compound	space group	system	functional	remark	average electron effective mass [mₑ]	experimental value
SnPb4Te5	C2/m	-	PW91	doubtful	0.13	-
Sn4S5Se3	Pm	-	PBE	doubtful	0.33	-
SbTiNbO6	P-1	+0.5% isotropic strain within the (001) plane	r²SCAN	doubtful	1.88	-
RbInS2	I-42d	at 4.5 GPa	PBEsol	-	0.29	-
W3MoS8	P-6m2	-	rVV10	-	0.72	-
half-Heusler NiHfSi	-	-	PBE	-	0.64	-
In5Cl9	R-3c	at a pressure of 6 GPa	revTPSS	-	0.46	-
ordered Cd0.5Zn0.5SiO3	R3	+4.5% (0001) biaxial strain, out-of-plane dimension fixed	r²SCAN	-	0.30	-
elpasolite dipotassium sodium hexafluoroaluminate	-	+2% isotropic strain within the (111) plane	r²SCAN	-	0.54	-
AlRbPBr	Cc	+1.5% isotropic strain within the (100) plane	vdW-DF-C09	doubtful	0.28	-
CaNb2O6	P42/mnm	-3.6% biaxial strain in the (001) plane	PW91	-	1.28	-
AlGa2AsSb2	Imm2	-	r²SCAN	-	0.05	-
WSnNa2O6	R-3	-	mBJ	-	0.57	-
GaPSe4	I-4	-3.6% biaxial strain in the (001) plane	RPBE	-	1.11	-
BaCaTi2O6	P4mm	-	r2SCAN+rVV10	-	0.66	-
titania	Fd-3m	-	PBE	-	0.94	TiO2 (anatase, I41/amd): electron mass 1 m_e (approximate)
HfP2S6	Fdd2	+0.5% isotropic strain within the (001) plane	r²SCAN	doubtful	1.80	-
ordered Sb2S1.5Se1.5	P21/m	+1% isotropic strain within the (001) plane	rSCAN	-	0.35	-
buetschliite (CaK2C2O6)	-	-	PBE+D4	-	1.08	-
In4Se3S	P3m1	-	LDA	doubtful: the gap is so narrow that the bands may be inverted	0.06	-
TaSbO5	I4mm	-	r²SCAN	-	0.90	-
TaNbO5	Pm	-2.25% uniaxial strain along [100], other dimensions held	PBEsol	doubtful	0.46	-
Al2B2N3As	Pmm2	-	PBE	-	0.33	-
cesium peroxide	Immm	ε_[001] = +2%, uniaxial	WC	-	0.58	-
quartz (silicon dioxide)	P3221	+0.75% isotropic strain within the (11-20) plane	PBE+D3(BJ)	-	0.50	SiO2 (amorphous): electron mass 0.5 m_e (film, tunnelling effective mass, thermally grown thin oxide, Fowler-Nordheim tunnelling)
ordered Ga0.5Al0.5N	P3m1	-0.8% isotropic strain within the (0001) plane	r²SCAN	-	0.28	-
ZrAl2SrO6	P4/mmm	-	PBE+U	-	0.60	-
ordered Cs0.5Rb0.5ScSe2	C2/m	-1.5% [001] uniaxial strain, lateral dimensions fixed	LDA	doubtful	0.60	-
cubic potassium hexabromoplatinate	-	-	r²SCAN	-	0.47	-
ordered AgMg0.5Hg0.5AsS3	P1	ε_[100] = -1.5%, uniaxial	PBEsol	-	0.44	-
rubidium tetrafluoromanganate(II)	I4/mmm	-	PBEsol	-	0.48	-
Sn2InCuP4	I-4	-	SCAN	-	0.04	-